Calculated properties

With HSE06, we obtain for monoclinic sodium bismuth plutonium sulfide Na3Bi2PuS6 (space group C2/m) a calculated least direct gap of 2.82 eV. Calculations on trigonal AsP (space group P3m1) with r2SCAN+rVV10 yield an interband ε2 (3 eV) of 5.4 and an interband ε2 (5 eV) of 12. Calculations on orthorhombic calcium titanate (space group Imma) with r²SCAN yield an elastic constant (C44) of 103 GPa, an elastic constant (C55) of 79.9 GPa and an elastic constant (C66) of 98.3 GPa. With r2SCAN+SOC, we obtain for orthorhombic sodium lithium copper sulfide NaLi2CuS2 (space group Ibam) a r2SCAN gap with the coupling of 2.56 eV. With r²SCAN, we obtain for tetragonal Ti-V-Ga compound TiV5Ga2 (space group P-4m2) a quadrupole coupling size (Ga) of 3.92 MHz and a highest NQR line (Ga) of 2.21 MHz. With r²SCAN, we obtain for BaPd3Sb (space group Imma) an interband ε2 (3 eV) of 9.1 and an interband ε2 (5 eV) of 4.4. Calculations on La6FePd2 (space group P21/c) with r²SCAN yield a nearest neighbours (La–Fe) of 2.60 Å and a nearest neighbours (La–Pd) of 2.98 Å. Calculations on cubic Hf-Co-Zn-Al compound HfCoZnAl (space group F-43m) with r²SCAN yield a formation energy of -0.35 eV/atom. Calculations on monoclinic Ca-Ni-In compound Ca8NiIn2 (space group C2/m) with r²SCAN yield an electrons per atom (filled shells, Ni 3d) of 9.1, a band centre from the Fermi level (filled shells, Ni 3d) of -1.46 eV, an electrons per atom (filled shells, In 5s) of 1.7, a band centre from the Fermi level (filled shells, In 5s) of -5.18 eV, an electrons per atom (filled shells, In 5p) of 3.9 and a band centre from the Fermi level (filled shells, In 5p) of -1.12 eV. Calculations on monoclinic CdNa2Ge2S6 (space group Cc) with r²SCAN yield a field gradient Vzz (Cd) of -2.30 ×10²¹ V/m² and a field gradient's asymmetry (Cd) of 0.30. With r²SCAN, we obtain for La2ScMg6 (space group P6/mmm) a resistivity times mean free path along worst axis of 24.8 ×10⁻¹⁶ Ω m². Calculations on mawbyite (PbFe2As2O10H2) with r2SCAN+U yield a gap slope with pressure of -5.0 meV/GPa, a calculated gap slope with log volume of 0.47 eV, a calculated least direct gap slope with log volume of 0.29 eV, a log moment slope with log volume of 0.06 and a hydrostatic bulk modulus of 94.3 GPa.